Calculated properties

Compound & Symmetry & Functional & Density of states effective mass for electrons [m_e] & Effective DOS N$_c$ (T = 300 K) [cm^-3] & Energy separation to the next conduction band [eV] & Hole effective mass [m_e] & Valence band DOS mass [m_e] & N$_v$ at 300 K [cm^-3] \\
\hline
Sr$_2$(BO$_3$)Br & #164 & DFT-r2SCAN & 0.50 & 8.8e+18 & 1.52 & 1.6 & 2.6 & 1.1e+20 \\
YCuSnSe$_3$ & #63 & DFT-r2SCAN & 2.2 & 8.4e+19 & 0.20 & 1.0 & 2.9 & 1.3e+20 \\
Ba3Sc2O6 & I4/mmm & DFT-r2SCAN & 2.1 & 7.4e+19 & 2.14 & 1.6 & 2.7 & 1.1e+20 \\
ordered Na$_{0.6}$Li$_{0.4}$I$_{0.6}$Br$_{0.4}$ & #139 & r2SCAN+rVV10 & 0.32 & 4.6e+18 & 0.55 & 2.1 & 7.3 & 4.9e+20 \\
C$_{16}$H$_{12}$F$_3$NO$_2$ & #2 & r2SCAN+rVV10 & 9.9 & 7.8e+20 & 0.03 & 7.1 & 7.2 & 4.9e+20 \\
FrK$_2$Cu$_3$P$_2$ & #166 & r2SCAN+rVV10 & 0.54 & 9.9e+18 & 0.45 & 1.0 & 2.0 & 7.1e+19 \\
C$_{10}$H$_7$ClN$_2$O$_2$ & #4 & r2SCAN+rVV10 & 5.6 & 3.3e+20 & 0.00 & 7.9 & 8.0 & 5.7e+20 \\
RbTlAl$_2$Br$_8$ & #148 & r2SCAN+rVV10 & 0.51 & 9e+18 & 0.70 & 2.7 & 6.8 & 4.4e+20 \\